DFT results

## AlO₃Y [Cc, #9]
DFT-PBE results
electron effective mass m*: 0.50 m_0